DFT results

At the DFT-r2SCAN level, orthorhombic Cr<sub>2</sub>PdPt<sub>5</sub> (Pbam) shows an average Bader volume of Cr of 9.7 Å^3, an average Bader volume of Pd of 14.8 Å^3 and an average Bader volume of Pt of 17.0 Å^3.
At the DFT-r2SCAN level, Ni3AuAl2 (P4/mmm) shows an average Bader volume of Ni of 15.3 Å^3, an average Bader volume of Au of 17.6 Å^3 and an average Bader volume of Al of 5.6 Å^3.
At the r²SCAN+U level, monoclinic Ca<sub>5</sub>FeO<sub>6</sub> (C2/m) shows an average Bader volume of Ca of 11.4 Å^3, an average Bader volume of Fe of 11.1 Å^3 and an average Bader volume of O of 15.0 Å^3.
According to r²SCAN+U, RaMnF5 (P212121) has an average Bader volume of Ra of 26.7 Å^3, an average Bader volume of Mn of 7.6 Å^3 and an average Bader volume of F of 14.2 Å^3.
According to r²SCAN+rVV10, monoclinic C<sub>3</sub>H<sub>5</sub>CdCl<sub>3</sub>N<sub>2</sub> (C2/c) has an average Bader volume of Cd of 15.8 Å^3, an average Bader volume of C of 11.2 Å^3, an average Bader volume of N of 12.3 Å^3, an average Bader volume of H of 4.7 Å^3 and an average Bader volume of Cl of 30.8 Å^3.
At the r²SCAN+U+rVV10 level, VKRb2I6 (R-3, no. 148) shows an average Bader volume of Rb of 32.2 Å^3, an average Bader volume of K of 21.7 Å^3, an average Bader volume of V of 11.7 Å^3 and an average Bader volume of I of 53.7 Å^3.
At the DFT-r2SCAN level, monoclinic LiBe<sub>2</sub>AsH<sub>2</sub> (P2<sub>1</sub>/m) shows an average Bader volume of Li of 4.0 Å^3, an average Bader volume of Be of 2.2 Å^3, an average Bader volume of As of 41.3 Å^3 and an average Bader volume of H of 12.6 Å^3.
According to r²SCAN+rVV10, rhombohedral ordered SrTe<sub>0.5</sub>Se<sub>0.5</sub> (R3m) has an average Bader volume of Sr of 20.6 Å^3, an average Bader volume of Te of 51.1 Å^3 and an average Bader volume of Se of 43.2 Å^3.
According to DFT-r2SCAN, tetragonal ZrTi<sub>2</sub>SnC (P4/mmm) has an average Bader volume of Zr of 14.8 Å^3, an average Bader volume of Ti of 11.8 Å^3, an average Bader volume of Sn of 30.1 Å^3 and an average Bader volume of C of 14.3 Å^3.
According to DFT-r2SCAN, tetragonal YCo<sub>2</sub>SiB (I4mm) has an average Bader volume of Y of 13.5 Å^3, an average Bader volume of Co of 12.6 Å^3, an average Bader volume of Si of 14.7 Å^3 and an average Bader volume of B of 10.9 Å^3.
According to r²SCAN+rVV10, tetragonal Ac<sub>2</sub>BiN (P4/nmm) has an average Bader volume of Ac of 26.7 Å^3, an average Bader volume of Bi of 52.4 Å^3 and an average Bader volume of N of 16.6 Å^3.
According to DFT-r2SCAN, orthorhombic Ti<sub>5</sub>Bi (Cmmm) has an average Bader volume of Ti of 15.7 Å^3 and an average Bader volume of Bi of 31.1 Å^3.